DFT results

Crystal & Symmetry & Theory & Result & measured \\
\hline
Mg$_{5}$Al$_{2}$Po$_{3}$Se$_{5}$ & Cm, No. 8 & r2SCAN+rVV10 & formation enthalpy -0.98 eV atom⁻¹ & - \\
SrBiS$_{2}$F & P4/nmm, No. 129 & r2SCAN+rVV10 & formation enthalpy -2.03 eV atom⁻¹ & - \\
Ba$_{4}$CaCu$_{2}$O$_{6}$(CO$_{3}$) & Amm2, No. 38 & DFT-r2SCAN & theoretical density 5.33 g/cm3; energy relative to competing phases -5 meV atom⁻¹; cohesive energy per atom 5.32 eV atom⁻¹ & - \\
MgAl$_{2}$C$_{2}$ & P6$_{3}$/mmc, No. 194 & DFT-r2SCAN & magnetic moment per atom 0.00 μ_B/atom & - \\
NaAlH$_{4}$ (sodium aluminium hydride) & P3$_{1}$21, No. 152 & DFT-PBE & theoretical density 0.82 g/cm3; energy relative to competing phases 27 meV atom⁻¹; cohesive energy per atom 2.37 eV atom⁻¹ & NaAlH4 (phase not stated): density 1.27 g/cm³ (X-ray density, tetragonal, X-ray diffraction) \\
Cs$_{3}$AuO$_{3}$ & C2/m, No. 12 & DFT-HSE06 & atomic volume 24.9 Å³/atom & - \\
Li₂UF₈ & I4/m & r2SCAN+rVV10 & theoretical density 4.88 g/cm3; energy relative to competing phases 22 meV atom⁻¹; cohesive energy per atom 4.85 eV atom⁻¹ & - \\
HgSnTeO$_{6}$ & P4$_{2}$nm, No. 102 & r2SCAN+rVV10 & bulk modulus B 163 GPa & - \\